Task: estimate the r2SCAN meta-GGA result for Cl1 V2 in C222.
Answer: density of states within about 0.2 eV of the Fermi level 0.891 states/eV per atom and mean Fermi velocity 2.552 10⁵ m/s

Task: estimate the DFT-LDA result for Nb1 O4 Zr1 in P4̄m2.
Answer: density of states within about 0.2 eV of the Fermi level 0.621 states/eV per atom

Task: estimate the DFT (PBE) result for Ba1 Zn2 in Imma (-2% biaxial strain in the (001) plane).
Answer: density of states within about 0.2 eV of the Fermi level 0.645 states/eV per atom

Task: estimate the vdW-DF-cx result for GaSnTe2 in P4/mmm.
Answer: density of states within about 0.2 eV of the Fermi level 0.523 states/eV per atom and mean Fermi velocity 5.703 10⁵ m/s

Task: estimate the r2SCAN+rVV10 result for Be1 Cd1 Pb2 Ti1 in P4/nmm (remark: doubtful).
Answer: density of states within about 0.2 eV of the Fermi level 0.414 states/eV per atom

Q: What does BLYP give for Ag3 Sn1 in Pm3̄m?
A: The density of states within about 0.2 eV of the Fermi level is 0.346 states/eV per atom and the mean Fermi velocity is 10.58 10⁵ m/s.

Q: What does DFT-LDA give for Mo1 Re1 Se3 Te1 in P3m1 (at 6 GPa)?
A: The density of states within about 0.2 eV of the Fermi level is 0.584 states/eV per atom and the largest spin moment on one atom is 0.000 μB.

Q: What does DFT (PBE) give for K2NiF4-type Ba₂RuO₄ in I4/mmm (-1% uniaxial strain along [100])?
A: The density of states within about 0.2 eV of the Fermi level is 0.557 states/eV per atom, the energy relative to the unstrained cell is 0.339 meV/atom and the uniaxial stress, positive in tension is -0.952 GPa.

Task: estimate the rVV10 result for Co2 In1 Ni1 in I4/mmm (+2.4% biaxial strain in the (001) plane, other dimensions held).
Answer: density of states within about 0.2 eV of the Fermi level 1.384 states/eV per atom, mean Fermi velocity 2.157 10⁵ m/s, spin polarisation near the Fermi level -73.92 %, largest spin moment on one atom 1.459 μB, energy relative to the unstrained cell 15.09 meV/atom and mean in-plane stress, positive in tension 7.117 GPa

Q: What does r2SCAN meta-GGA give for BiTaTe4 in P-6m2?
A: The density of states within about 0.2 eV of the Fermi level is 0.818 states/eV per atom.

Task: estimate the r2SCAN meta-GGA result for Co6 Mn1 Pt1 in P4/mmm (-0.75% biaxial strain in the (100) plane).
Answer: density of states within about 0.2 eV of the Fermi level 0.817 states/eV per atom, spin polarisation near the Fermi level -61.93 % and largest spin moment on one atom 3.222 μB

Task: estimate the DFT (PBEsol) result for Ag4 Bi1 In1 in P6̄m2 (at 8 GPa).
Answer: density of states within about 0.2 eV of the Fermi level 0.311 states/eV per atom